Computed values

We ran LAK on r²SCAN geometries on a Ga atom (bonded to 4 O at 1.80 to 1.94 Å) in amorphous InGaZnO4 of low density (5.53 g/cm³) (defect-free, quenched sample 2) (remark: such values missed their lab check; a learned potential made the glass; the sign means little, as η is near 1) and found that its ⁷¹Ga QCC (C_Q) is -21.4 MHz.
We ran r²SCAN+rVV10 on the etch step (*O)2SiF(OH) + HF(g) + NH3(g) → (*O)SiF2(OH) + *OH + NH3(g) (HF breaking the Si-O back bond, with NH3 as the proton's relay) on amorphous SiO2 surface with an OH density of 4.1 nm⁻² (at a site where one Si atom starts bonded to F at 1.59, O at 1.59, O at 1.61, O at 1.63 Å, 1.45 nm² cell) (remark: this method missed its lab check on barriers; a better way to the gas may need less; one patch of a glass that a learned potential made; one site of one small amorphous model; the reference surface relaxed to a lower form; the surface is metastable, as it has a lower form) and found that its max_(i<j) (E_j − E_i) along the reaction path, including desorption is 1.18 eV.